Computed values

PBEsol predicts that cubic MoMnFeGa (#216) has a heat of formation of -0.1 eV per atom. PET-MAD-S 1.6 (machine-learned potential) predicts that cubic Hf4Zr4Mo3WIr4 (#215) has a heat of formation of -0.5 eV per atom. PET-OMat-S (machine-learned potential) gives tetragonal ScFeAl2 (#123) (remark: doubtful: it relaxed to a cell whose proportions differ from the given one's by over 8%) a heat of formation of -0.4 eV per atom. r²SCAN predicts that tetragonal Pd2Zn5 (#127) has a heat of formation of -0.3 eV per atom. r²SCAN gives orthorhombic AgCu9 (#47) a heat of formation of 0.0 eV per atom. HSE06 predicts that a two-dimensional (2D) nanosheet of monoclinic Ti2MnTe6 (#12) (1 layer) (remark: doubtful: it includes the strain energy of another functional's geometry) has a heat of formation of -0.6 eV per atom. HSE06 predicts that rhombohedral BaPd2Ge (#166) (remark: doubtful: it includes the strain energy of another functional's geometry) has a heat of formation of -0.8 eV per atom. PBEsol predicts that rhombohedral Ir4Sb4SeS3 (#146) has a heat of formation of -0.5 eV per atom. BEEF-vdW gives orthorhombic CsPbIBr2 (#36) a heat of formation of -1.4 eV per atom. LDA gives InGaAlAs3 (P3m1) (remark: doubtful: it includes the strain energy of another functional's geometry) a heat of formation of -0.3 eV per atom. PET-OMAD-S (machine-learned potential) predicts that orthorhombic Cd3Zn2Se2Te3 (#44) has a heat of formation of -0.5 eV per atom. vdW-DF2 predicts that monoclinic V2AgGa (#11) has a heat of formation of 0.1 eV per atom. WC gives trigonal In2Al2PAs3 (#156) (remark: doubtful: it includes the strain energy of another functional's geometry) a heat of formation of -0.3 eV per atom. r2SCAN+D4 predicts that SrMgC4 (C2/m) (remark: doubtful: it includes the strain energy of another functional's geometry) has a heat of formation of 0.0 eV per atom. r²SCAN predicts that monoclinic Fe2Pt2PdNi (#8) has a heat of formation of -0.2 eV per atom. GAM gives trigonal In5AlN4P2 (#156) (remark: doubtful: it includes the strain energy of another functional's geometry) a heat of formation of 0.3 eV per atom. rMS-RPBEl gives tetragonal La3GaO (#123) (remark: doubtful: it includes the strain energy of another functional's geometry) a heat of formation of -1.3 eV per atom. r2SCAN+SOC gives Heusler HfPd2Sn (remark: doubtful: it includes the strain energy of another functional's geometry) a heat of formation of -0.7 eV per atom. N12 gives SrCaGe2N2 (P21/m) a heat of formation of -0.5 eV per atom. PBEsol gives Rh2Ni (P-3m1) a heat of formation of 0.1 eV per atom. PET-OMat-S (machine-learned potential) gives monoclinic Sc3TiNiPd3 (#15) a heat of formation of -0.7 eV per atom. r2SCAN+SOC predicts that tetragonal Pt4Pd4Bi (#139) (remark: doubtful: it includes the strain energy of another functional's geometry) has a heat of formation of -0.1 eV per atom. optPBE-vdW predicts that NiAs-type IrSb (remark: doubtful: it includes the strain energy of another functional's geometry) has a heat of formation of -0.1 eV per atom. MACE-MPA-0 (machine-learned potential) gives monoclinic Ag2In5Sn (#8) a heat of formation of 0.0 eV per atom.